Computed values

Compound, Symmetry, Case, Functional, Remark, Result
amorphous Al2O3 surface with an OH density of 7.2 nm⁻², -, "etch step *Al + *OH + HF(g) + HF(g) → *Al-F + HF(g) + H2O(g) (HF turning OH into H2O, with a second HF as the proton's relay), lateral cell area of 1.11 nm²", ωB97M-V//r2SCAN+rVV10, "not checked against measurements; one patch of a glass that a learned potential made; other bonds change too; the surface is metastable, as it has a lower form", intrinsic activation energy (relative to the adsorbed reactant) 0.42 eV
β-Si3N4(0001) with 6.0 NH2 and 6.0 NH per nm², -, "reaction N-Hf(NEtMe)3* + NH3 + NH3 → N-Hf(NH2)(NEtMe)2* + HNEtMe + NH3 (co-reactant's ligand exchange; following N-H* + Hf(NEtMe)4 → N-Hf(NEtMe)3* + HNEtMe; the grafted Hf is bonded to one NH and one NH2 of the surface), 1.50 nm² cell", RPBE//r2SCAN+rVV10, not checked against measurements, "co-adsorption energy of both molecules before reaction, negative if bound -0.33 eV; energy of the separated products relative to the separated reactants -0.71 eV; reaction energy ΔE, separated reactants → separated products, at the most favorable site found -0.57 eV; energy change from separated reactants to products still adsorbed on the surface 0.11 eV; E_des (both gaseous products together) -0.82 eV"
wurtzite GaN with Sc on 4.17% of the cation sites, -, "stress-free, one quasi-random Ga46Sc2N48 cell, lowest unconstrained path found for polarization reversal in 48 formula units", HSE06 on r2SCAN+rVV10 geometries, not checked against measurements, polarization switching barrier 106.5 meV per formula unit
cyclo-CCHCH(O)CH2CH2CH_ads at the W(110) surface, -, -, r2SCAN+rVV10//rev-vdW-DF2, the same calculation in rev-vdW-DF2 missed its lab check, "formation energy relative to H2O(g), CH4(g) and H2(g) 3.95 eV"
gas-phase reaction Li(dmap) + H2O → Li(OH) + Hdmap, -, dmap: 1-dimethylamino-2-propoxo, PBE0-D3(BJ), -, magnitude of the imaginary frequency at the transition state 560 cm⁻¹; O···H separation in the TS structure for the bond undergoing scission 1.195 angstrom; Li···O separation in the TS structure for the bond undergoing scission 1.896 angstrom; forming O-H bond length in the transition state 1.221 angstrom; forming Li-O bond length in the transition state 1.835 angstrom
polar orthorhombic (Pca21) ZrO2 with uncompensated vacancies on 3.12% of the O sites, -, "stress-free, Zr32O62 cell, uniform polarization reversal with oxygen crossing the cation planes, through Pbcm", r²SCAN, the same calculation in r2SCAN+rVV10 missed its lab check; real films switch at far lower fields, "intrinsic Ec from the steepest slope of the path (forward) 13.4 MV/cm; intrinsic switching field from the maximum slope of the energy path, backward 13.3 MV/cm"
B on Ta's site in amorphous Ta36Si14N50, -, mean over sites, PBEsol on r2SCAN geometries, not checked against measurements; a learned potential made the glass; only 1 site gave a value, E_sub (vs. bulk B and bulk Ta) 1.53 eV
NiSi2, Fm-3m, "randomly placed Ge atoms on Si sites, 2.9 per 100 lattice sites, or 4% of the Si sites", r2SCAN on PBEsol geometries, -, Fermi-level DOS per atom 0.27 states/(eV atom)
Ti3AlC(001)/a-HfO2/Ti3AlC(001) MIM structure, -, O atom (bonded to 1 Al at 1.87 Å and 2 Hf at 2.10 to 2.11 Å; bonded to the added Al; 2.0 Å into the amorphous HfO2 from the electrode's outer plane) at Al on Ti's site (in the electrode's outer plane) in a stack, LAK ΔSCF on r2SCAN geometries, atoms' shifts narrowly missed their lab check; one small model of the interface; the stack's own moments are left out; the shift's zero is unsure by a few tenths of an eV, O 1s core-level shift (CLS) referenced to the average binding energy 3 to 5.5 Å from the metal in amorphous HfO2 with the defect absent -0.02 eV
FeB-type TiSi, Pnma, "(001) single crystal, transport along [010], fully diffuse surface scattering (p = 0)", r2SCAN + a Boltzmann size-effect model, not checked against measurements; its bulk resistivity comes from a calculation that missed its lab check, "ρ_film (5 nm, 295 K) 41.9 uOhm cm; ρ_film (10 nm, 295 K) 32.0 uOhm cm; ρ_film (20 nm, 295 K) 26.3 uOhm cm"
"fluorinated anatase TiO2(101), with 10.3 F per nm²", -, "reaction Ti* + 4 F* + HCl(g) → Ti vacancy + TiF3Cl(g) + HF(g) at a top Ti atom (originally bonded to 4 O and 2 F), 1.16 nm² cell", HSE06-D3(BJ)//r2SCAN+rVV10, r2SCAN+rVV10 missed its lab check on which materials etch, "overall reaction energy, normalized per atom removed 3.81 eV"
Ta2C, P-3m1, "cobalt on the tantalum site (CoTa), rich conditions defined by equilibrium with the elemental solids or by vacancy formation energies falling to zero, other intermetallic or compound phases disregarded", r²SCAN, not checked against measurements, "solution energy of Co under Ta-rich conditions, relative to bulk Co 2.89 eV; solution energy of Co under C-rich conditions, relative to bulk Co 1.79 eV"
amorphous HfO2 with 6.7 OH per nm², -, "reaction O-H* + HfCp(OMe)3 → O-Hf(C5H5)(OMe)2* + MeOH (HfCp(OMe)3 = (cyclopentadienyl)trimethoxohafnium) at a full inhibitor layer of bis(dimethylamino)dimethylsilane (bound by SiMe2(NMe2)2 + H* → SiC4H12N* + C2H7N; 1.7 per nm²), less one molecule per cell,, 1.19 nm² cell", HSE06-D3(BJ)//r2SCAN+rVV10, not checked against measurements; one patch of a glass that a learned potential made, "ΔE‡ relative to the separated reactants -1.60 eV; Ea from the adsorbed state 0.41 eV; transition-state energy difference between the inhibited and uninhibited surfaces (inhibited − uninhibited, each at its best site) 0.34 eV; reaction energy from the separated reactants to the adsorbed products -1.63 eV; reaction energy between isolated reactants and isolated products -1.64 eV"
Al-doped polar orthorhombic Hf0.5Zr0.5O2 (Pca2₁) with Al on 6.25% of cation sites and charge-compensating vacancies on 1.56% of O sites, -, "(111) film, εxx = εyy = +1%, single SQS cell (Hf15Zr15Al2O63)", r2SCAN+rVV10, -, crystallographic density 7.904 g/cm^3; effective polar phonon wavenumber 283 cm⁻¹
B-Ta2O5, C2/c, Be on Ta's site, DD-RSH-CAM, -, (3+/2+) triple donor level above the valence band 1.74 eV; (3+/2+) triple donor level below the conduction band 3.91 eV; (2+/0) transition level above the valence band 1.96 eV; (2+/0) transition level below the conduction band 3.69 eV
neutral Y atom interacting with a neutral Pb atom in vacuum, -, "lowest electronic state found, head-on collision, vs. center-of-mass energy", scalar-relativistic MP2, not checked against measurements, minimum internuclear distance at a collision energy of 300 eV 0.991 angstrom; minimum internuclear distance at a collision energy of 1000 eV 0.738 angstrom; minimum internuclear distance at a collision energy of 3000 eV 0.535 angstrom
aqueous cleavage of the Si-H bond of SiH(SiH3)2-H (a cluster model of silicon) by acid hydrolysis with H3O⁺, -, "3 extra explicit H2O, [etchant] = 1 M, direct route, no adduct", ωB97M-V/C-PCM//B3LYP-D4, "this method missed its lab check; the change with temperature is unreliable; probably too high, as the hydronium must stay beside the bond", "log10 k (Eyring, per bond, k in s⁻¹, 80 °C, 1 M etchant) -9.2; log10 k (Eyring, per bond, k in s⁻¹, 160 °C, 1 M etchant) -6.8"
oxygen-deficient Al-doped rutile TiO2 (2 Ti-site Al and 1 O vacancy in 8 f.u.), -, "most energetically favorable configuration examined, (101) film epitaxially constrained to the RuO2 lattice, symmetry P1, ideal rutile parent-cell axes", r2SCAN+rVV10, this method missed its lab check; r2SCAN+rVV10 missed a lab check of how strain shifts anatase's soft mode; undoped rutile TiO2 comes out much too soft, soft-mode frequency along the a axis 276 cm⁻¹; b-axis soft-mode frequency 276 cm⁻¹; c-axis soft-mode frequency 129 cm⁻¹; fraction of the a-axis ionic permittivity due to the soft mode 0.16; relative weight of the soft mode in the phonon part of the permittivity (E ∥ b) 0.15; soft-mode share of the c-axis lattice permittivity 0.18
amorphous Ga-Zn oxide (Ga:Zn = 1:2), -, "O atom (bonded to 2 Ga and 1 Zn at 1.83 to 1.96 Å), defect-free, quenched sample 2", LAK on r2SCAN geometries, such values missed their lab check; a learned potential made the glass, C_Q(¹⁷O) 5.34 MHz
clean (110) surface of RuAl, -, "surface Al atom (bonded to 6 Ru and 2 Al, and to O of the adsorbate; level with the adsorbate-free surface's top heavy atom) beside reacted SOCl2 (split into OS (on Al and Ru) and 2 × Cl (on Al and Ru)), surface coverage 1.00 nm⁻²", r2SCAN on r2SCAN+rVV10 geometries, other products may be lower, "atoms-in-molecules (AIM) charge on Al in the ground state 2.03 e; Al Bader charge (core-hole state, incl. hole charge) 0.91 e"
"near-interface As dangling bond back-bonded to one Al, one Ga and one In in Al2O3/As-terminated In0.5Ga0.5As(001)", -, "1.1 Å into the In0.5Ga0.5As from interface 1, the upper As-terminated (001) face of In0.5Ga0.5As against Al2O3, total charge 0, reaction: among the atoms of As• + H2O, a step that breaks O-H and forms As-H", HISS, one path at one site in one model; a more direct path may be much lower; may include a change elsewhere in the stack; not checked against measurements, Ea (forward) 0.49 eV
homogeneous gas reaction in which Si(OCH3)4 and SiH2Cl2 swap ligands to yield SiCl(OCH3)3 and SiH2ClOCH3, -, -, transition-state theory with Eckart tunneling on PW6B95-D3(BJ)//ωB97X-D3(BJ), "not checked against measurements; part of the path wasn't followed, so the barrier may be higher", log₁₀ of the second-order rate constant (cm³ molecule⁻¹ s⁻¹) in the infinite-pressure limit at 100 °C -28.0; log₁₀ of the second-order rate constant (cm³ molecule⁻¹ s⁻¹) in the infinite-pressure limit at 200 °C -25.4; log₁₀ of the second-order rate constant (cm³ molecule⁻¹ s⁻¹) in the infinite-pressure limit at 300 °C -23.7; log₁₀ of the second-order rate constant (cm³ molecule⁻¹ s⁻¹) in the infinite-pressure limit at 400 °C -22.4
hydroxylated monoclinic ZrO2 (-111) surface with a bridging OH density of 4.5 nm⁻², -, "aniline adsorbed, surface cell area 1.33 nm², p = 10 Pa", transition-state theory on HSE06-D3(BJ)//r2SCAN+rVV10, not checked against measurements; includes a rearrangement of the surface, "base-10 logarithm of the equilibrium fractional coverage of the intact adsorbate at 250 °C, without reactions 0.0"
gaseous WOCl4(OMe2)⁺, -, "doublet, cation of: tetrachloro(dimethyl ether)oxotungsten", ωB97X-D3(BJ), -, Hirshfeld spin population on the terminal O atom bonded to the central W 0.00; lowest Hirshfeld spin population on a single Cl atom 0.00; highest Hirshfeld spin population among the chlorine atoms 0.50; Hirshfeld spin population on the dimethyl ether ligand 0.00
"O-covered Ir(111) (0.25 ML, fcc sites, 2×2)", -, "surface O atom (bonded to Ir, and to C of the adsorbate; 0.9 Å above the adsorbate-free surface's top heavy atom) beside reacted hexafluorobutadiene (split into F (on Ir) and C4F5 (on Ir and O)), surface coverage 0.98 nm⁻²", PBEsol ΔSCF on r2SCAN+rVV10 geometries, "its lab check passed, but had no case like this; other products may be lower", "binding energy of the O 1s photoemission line (zero at the Fermi level, calibrated using one measured line) 531.87 eV"
"I loss from cyclo[CH(SiI2)CHCHCHCH]* to the surface, giving cyclo[CH(SiI)CHCHCHCH]* + I*, on Ni/Si-terminated NiSi(111)", -, -, RPBE//rev-vdW-DF2, the top lies below the separated reactants or products, Ea from the adsorbed reactant -0.08 eV
"fluorinated MgO(111), with 13.1 bridging F per nm², after replacing 4.4 O per nm² by 2 F each", -, 0.92 nm² cell, RPBE//r2SCAN+rVV10, "a rebuilt layer, which a real surface needn't reach", "change in vacuum level on surface modification, aligned to the potential in the slab interior 0.24 eV"
otherwise hydrogen-covered silicon (001)-(2×1) surface with SB steps in the rebonded configuration, -, "reaction SiH3Cl(g) → SiH3* + Cl* (dissociative adsorption) at the two atoms of the upper terrace's last dimer (bare Si and bare Si), 4.73 nm² slab cell", r2SCAN+rVV10, this method missed its lab check on barriers, activation barrier from the adsorbed state 0.14 eV; ΔETS with reactants at infinite separation as reference -0.13 eV; reverse barrier 2.19 eV; overall energy barrier (largest rise from any state to a later one) 0.14 eV
the gas-phase reaction LaCl2(NH2) → LaCl2 + NH2, -, -, r2SCAN-D4//PBE0-D3(BJ), not checked against measurements, DH_298 (bond dissociation enthalpy) 399.3 kJ mol⁻¹
wurtzite AlN with 4.17% Yb on the cation sublattice, -, "stress-free, Al46Yb2N48 SQS supercell, one configuration", GGA-PBEsol, the same calculation in r2SCAN+rVV10 missed its lab check, electromechanical coupling coefficient k_t² 8.5 %
reaction CH2C(C)CH* + O* → CH2C(C)C* + OH* on the Ru(10-15) surface, -, -, RPBE//rev-vdW-DF2, not checked against measurements, "reaction energy E_rxn, non-interacting separate adsorbates 0.34 eV"
formation of [In(NCS)(H2O)5]²⁺ from [In(H2O)6]³⁺ and NCS⁻ in aqueous solution with release of H2O, -, "ligand, in any protonation state: thiocyanate", ωB97M-V/SMD//B3LYP-D4 with no outer waters, this method missed its lab check; the method's mean absolute error on like measurements is 8.1 log units, log10 of the association constant at 25 °C 8.9; ΔG°_rxn(25 °C) -50.9 kJ mol⁻¹